DFT-PBEsol gives Pt7NiBa4P12 (P-1, triclinic) an excess enthalpy over a mechanical mixture of P21/c BaPt2P3 and P21/c BaNi2P3 of 12.10 meV per atom.